Within r2SCAN, rutile tin dioxide (P4_2/mnm) is found to have a G of 99 GPa and an elastic modulus of 255 GPa. Measurements on it find a shear modulus of 101.8 GPa (rutile) and a Young's modulus of 263 GPa (298 K).

Y4GaS3 (yttrium gallium sulfide) (I4/mmm) was studied in r2SCAN, where its G equals 56 GPa and its elastic modulus equals 137 GPa.

Within r2SCAN, Bi2MgO5 (bismuth magnesium oxide) (Pbca) is found to have a G of 47 GPa and an elastic modulus of 123 GPa.

the La-Mn-Pd compound La2MnPd9 (P4/mmm) was studied in r2SCAN, where its G equals 41 GPa and its elastic modulus equals 110 GPa.

LiNd2S3 (lithium neodymium sulfide) (C2/m) was studied in r2SCAN, where its G equals 36 GPa and its elastic modulus equals 91 GPa.

CdGaON (Pmc2_1) was studied in r2SCAN, where its G equals 42 GPa and its elastic modulus equals 115 GPa.

Within r2SCAN+rVV10, Ca2Bi2O5 (calcium bismuth oxide) (P-1) is found to have a G of 30 GPa and an elastic modulus of 77 GPa.

LaMnSbO6 (P312) was studied in r2SCAN, where its G equals 61 GPa and its elastic modulus equals 161 GPa.

YSc(BO3)2 (R-3) was studied in r2SCAN, where its G equals 70 GPa and its elastic modulus equals 184 GPa.

Within r2SCAN+rVV10, Ba2MgAs2 (barium magnesium arsenide) (Ibam) is found to have a G of 19 GPa and an elastic modulus of 49 GPa.

PbLa2S4 (lead lanthanum sulfide) (I-42d) was studied in r2SCAN+rVV10, where its G equals 33 GPa and its elastic modulus equals 86 GPa.

Within r2SCAN+U, rutile iron(II) fluoride is found to have a G of 34 GPa and an elastic modulus of 93 GPa.